Calculated properties

Crystal; Symmetry; System; Functional; Remark; Formation energy [eV]
Hf5Pt3; P63/mcm; neutral Pt vacancy, 32-atom cell, Pt-rich; DFT-PBEsol; -; 4.30
Ta5C2N3; Cm, monoclinic; neutral C vacancy (site 1 of 2), 30-atom cell, from the pure elements; vdW-DF3-opt1; doubtful: it includes the strain energy of another functional's geometry; 2.08
HfIr6Ga5; Immm; neutral Ir-on-Ga antisite (next to 4 Ga, 2 Hf and 8 Ir), 24-atom cell, from the pure elements; DFT-HSE06; doubtful: it includes the strain energy of another functional's geometry; 2.63
ScCu9In2; C2/m; neutral Cu vacancy (site 1 of 3), 36-atom cell, from the pure elements; DFT-PBEsol; -; 0.52
VBa3O5; I4/mcm, tetragonal; neutral Ba self-interstitial, 36-atom cell, from the pure elements; WC; doubtful: it includes the strain energy of another functional's geometry; 4.13
Zn2Ca2As3; P-1, triclinic; neutral antisite As on the Ca sublattice (10-fold site), 28-atom cell, from the pure elements; PBEsol+D3; doubtful: it includes the strain energy of another functional's geometry; 4.18
PdRh2Ti; P4/mmm, tetragonal; neutral Ti vacancy, 32-atom cell, from the pure elements; PET-OMAD-S (machine-learned potential); -; 4.38
Nb2TiPtS8; P3m1, trigonal; neutral antisite Pt on the S sublattice (site 2 of 8), 36-atom cell, from the pure elements; HSE06+D3(BJ); doubtful: it includes the strain energy of another functional's geometry; 2.49